## aluminum diffusion along the Σ=13 (510)[001] symmetric tilt boundary of body-centred cubic Mo
RPBE results
remark: the same calculation in r2SCAN missed its lab check
activation enthalpy of diffusion in the [001] direction, including any defect formation enthalpy: 2.43 eV
activation enthalpy of diffusion in the [1-50] direction, including any defect formation enthalpy: 4.02 eV

## hafnium diffusing through bulk iridium
GGA-PBEsol results
remark: the same calculation in r2SCAN missed its lab check
activation energy for diffusion (including any defect formation energy): 4.53 eV

## Zr grain-boundary diffusion in the (10-12)[1-210] symmetric tilt GB of HCP Ru
GGA-PBEsol results
remark: the same calculation in r2SCAN missed its lab check
activation enthalpy of diffusion in the [1-210] direction, including any defect formation enthalpy: 3.88 eV
activation enthalpy of diffusion in the [10-1-1] direction, including any defect formation enthalpy: 4.90 eV
minimum activation energy over directions, referenced to bulk diffusion: -1.14 eV
lowest grain-boundary diffusion activation energy relative to bulk, including the segregation energy: -2.19 eV

## Y grain-boundary diffusion in fcc Rh along the Σ5 (210)[001] symmetric tilt boundary
r²SCAN results
remark: this method missed its lab check; may depend on the cell's width
activation enthalpy of diffusion in the [1-20] direction, including any defect formation enthalpy: 3.67 eV
minimum activation energy over directions, referenced to bulk diffusion: -0.38 eV
lowest grain-boundary diffusion activation energy relative to bulk, including the segregation energy: -2.40 eV

## Si diffusion along the Σ3 (110) twist grain boundary in bcc W
GGA-PBEsol results
remark: the same calculation in r2SCAN missed its lab check
activation enthalpy of diffusion in the [1-12] direction, including any defect formation enthalpy: 4.41 eV
activation enthalpy of diffusion in the [1-1-1] direction, including any defect formation enthalpy: 4.41 eV
minimum activation energy over directions, referenced to bulk diffusion: -0.57 eV
lowest grain-boundary diffusion activation energy relative to bulk, including the segregation energy: -0.84 eV